According to r2SCAN, FeAl intermetallic (space group No. 74) has a signed spin polarisation of the current (majority +, minority −) of 0.00 %, a minimum plasma frequency over all directions of 2.60 eV, a maximum plasma frequency over all directions of 2.67 eV, a ρλ product of 21.6 10⁻¹⁶ Ω m², a ρλ figure of merit along the optimum axis of 21.3 10⁻¹⁶ Ω m² and a ρλ along the worst axis of 22.1 10⁻¹⁶ Ω m².

At the r2SCAN level, ThAl2 intermetallic (space group No. 141) shows a signed spin polarisation of the current (majority +, minority −) of 0.00 %, a minimum plasma frequency over all directions of 1.48 eV, a maximum plasma frequency over all directions of 1.63 eV, a ρλ product of 102.6 10⁻¹⁶ Ω m², a ρλ figure of merit along the optimum axis of 98.2 10⁻¹⁶ Ω m² and a ρλ along the worst axis of 112.5 10⁻¹⁶ Ω m².